Calculated properties

ωB97M-V//ωB97X-D3(BJ) predicts that gaseous WF2(NH2) (name: amidodifluorotungsten) (remark: not checked against measurements) has an anion vertical detachment energy of 0.91 eV. r²SCAN ΔSCF on r²SCAN+rVV10 geometries predicts that a surface Al atom (bonded to 3 O and Cl; 2.1 Å below the surface's top heavy atom; one of 7 alike) of chlorinated α-Al2O3(0001), with 5.1 terminal Cl and 5.1 bridging OH per nm² (remark: its lab check passed, but had no case like this) has a ΔBE(Al 2p3/2) vs. the substrate peak of -0.14 eV, an initial-state part of BE(Al 2p3/2) − BE(substrate Al 2p3/2) of -0.40 eV and an Al 2p3/2 XPS shift due to final-state effects, measured from the substrate's own peak of 0.26 eV. r2SCAN predicts that titanium (Ti) [P6_3/mmc, No. 194] ((10-10)[-12-10] shear loading, all other σ_ij = 0) (remark: in r2SCAN the structure is unstable, or nearly so, even before it's strained) has a ΔV/V_0 at shear strain γ = 12.2% of 0.0 % and a ΔV/V_0 at shear strain γ = 14% of -0.1 %. scalar-relativistic CCSD(T) predicts that a free pair of neutral krypton and technetium atoms (lowest potential curve found, separated-atom asymptote set to zero) (remark: not checked against measurements) has an interaction energy at a separation of 1 Å of 194.1 eV, an interaction energy at a separation of 1.1 Å of 125.4 eV, an interaction energy at a separation of 1.2 Å of 82.28 eV, an interaction energy at a separation of 1.3 Å of 54.80 eV, an interaction energy at a separation of 1.4 Å of 36.68 eV and an interaction energy at a separation of 1.5 Å of 24.72 eV. PBE0-D3(BJ) on r²SCAN+rVV10 geometries gives one Cl2 molecule in borophosphosilicate glass with a 3:2:14 molar ratio of boron to phosphorus to silicon (model composition Si28B6P4O75) (closest guest–host pair Cl···O at 2.68 Å, in one cell's bottleneck, bounded by a ring of 8 Si, 1 P and 9 O and centred 2.29 Å from the nearest atom of the glass without the guest) (remark: not checked against measurements; the glass is a bond-switching model; bonds of the glass change; a lower path may be missing) a permeation activation energy E_P (maximum along the most favorable pathway through the glass, measured from the free gas) of 2.06 eV and an activation energy for diffusion, from the most stable site to the top of the easiest path through the glass of 2.61 eV. r2SCAN gives an O atom (bonded to 1 Ga and 2 Zn; 1.95 Å from the defect) at an O vacancy holding two H (charge +2; as one H on metal and a hydroxyl; the missing O was bonded to 1 In and 3 Zn; nearest metals Zn at 1.9 Å, Zn at 2.0 Å, Zn at 2.4 Å, In at 2.6 Å and Ga at 3.1 Å) in amorphous mixed oxide of indium, gallium and zinc in the atomic proportions 1:1:4 (remark: not checked against measurements; a learned potential made the glass; without the cell's charged background, about 0.2 eV higher per unit of positive charge; with the core hole its sign may differ) an O 1s binding energy shift in the initial-state approximation, relative to the O mean in the pristine film of 0.46 eV and an O 1s binding energy shift in the initial-state approximation, relative to the same atom without the defect of 0.14 eV. r²SCAN+rVV10 gives AlN(10-10), with one OH on each top Al and one H on each top N, after adsorbing 8.6 HF per nm² (0.93 nm² surface cell) (remark: a rebuilt layer, which a real surface needn't reach; the starting surface has a lower form) a mean Bader charge of added H bonded to 1 N of 0.38 e and an average H–N distance for added H with 1 bonded N neighbours of 1.017 angstrom. r²SCAN-D4/SMD//B3LYP-D4 gives H2O2-mediated oxidation of the Si–Si bond of Si(GeH3)2(OH)-SiH3 (a molecular model of SiGe) in water (pathway other than the lowest located, oxidation via two or more elementary steps, 3 additional waters treated explicitly, 1 molar etchant) (remark: this method missed its lab check) a free energy of activation ΔG_act (25 °C, max. rise from reactants or any prior minimum) of 69.9 kJ mol⁻¹. TASK on r²SCAN geometries gives bulk GaN (P63mc) in which germanium occupies 2.78% of the gallium positions (impurity density 1.2×10²¹ cm⁻³) (periodic dopants in the neutral charge state, lattice vectors of the r2SCAN-relaxed undoped host, spin-orbit effects omitted) (remark: the same calculation in HSE06 missed its lab check) a calculated shift in bandgap energy from the undoped to the doped crystal (host-like band edges) of -0.093 eV. r2SCAN gives an O atom (bonded to 1 Ga and 3 Zn; 3.64 Å from the defect) at an O vacancy (charge 0; the missing O was bonded to 1 Ga and 2 Zn; nearest metals Zn at 1.7 Å, Ga at 1.9 Å, Zn at 2.5 Å, Zn at 3.3 Å and Ga at 3.8 Å) in InGaZnO4 (amorphous, low density, 5.53 g/cm³) (remark: such values missed their lab check; a learned potential made the glass; it may ionize in a larger cell) a ¹⁷O C_Q of 2.08 MHz and a η_Q of 0.62. LDA gives Y-doped, O-deficient tetragonal ZrO2 (P42/nmc) with Y on 6.25% of cation sites and compensating vacancies on 1.56% of O sites (on a (111) polar-phase template at -3% epitaxial strain, in its own energetically favored orientation, one Zr30Y2O63 quasirandom configuration) (remark: not checked against measurements) an average high-frequency dielectric constant ε_∞ of 5.48. r2SCAN predicts that a Ga atom (bonded to 4 O; 2.55 Å from the defect) at interstitial H (charge +1; as a hydroxyl; nearest metals Ga at 2.4 Å, Ga at 2.5 Å, In at 2.7 Å, Ga at 2.8 Å and Ga at 3.0 Å) in amorphous In-Ga oxide (In:Ga = 1:5) (remark: such values missed their lab check; a learned potential made the glass) has a ⁷¹Ga QCC (C_Q) of 16.5 MHz and a η_Q of 0.60. CCSD(T)//ωB97X-D3(BJ) predicts that the gas-phase DEA pathway of Cu(NH2)2 with Cu(NH2)⁻ as the ionic fragment and NH2 as the neutral fragment (remark: not checked against measurements) has a thermodynamic energy threshold E_thr at 0 K of 1.95 eV. r2SCAN gives an O atom (bonded to 3 Ga; 2.93 Å from the defect) at an O vacancy holding one H (charge +1; as H on metal; the missing O was bonded to 3 Ga; nearest metals Ga at 1.7 Å, Ga at 2.5 Å, Ga at 2.6 Å, Ga at 3.6 Å and Ga at 3.6 Å) in Ga2O3 in the amorphous state (remark: such values missed their lab check; a learned potential made the glass; includes a lasting rearrangement of the glass) a ¹⁷O C_Q of 4.08 MHz and a η_Q of 0.22. r²SCAN+rVV10//rev-vdW-DF2 gives Al(C2H5)Br2(ads) on Al3Ti(110) with Al termination (remark: the same calculation in rev-vdW-DF2 missed its lab check; some starts fell apart, so it may be short-lived) an adsorption energy E_ads (negative = bound) of -2.01 eV and an E_f (vs. Al(s), HBr(g), CH4(g), H2(g)) of -2.68 eV. PBEsol on r²SCAN geometries predicts that substitutional O on the As sublattice at an anti-phase boundary on (110) in indium arsenide (InAs) [F-43m, No. 216] (after in-plane rigid-body translation from the ideal configuration, in the +1 charge state) (remark: not checked against measurements; the reference site may not be converged; the charge may not stay on the guest; may be too low, as whole planes slid) has an E_seg at the site nearest the fault plane, negative for binding of 0.156 eV and an E_seg at the most stable site near the fault, negative for binding of -0.243 eV.